Calculated properties

Q: What does PBE+D3 give for LiH2N (Pccn)?
A: The ΔE (vs. I-4 phase) is 18.63 meV atom⁻¹.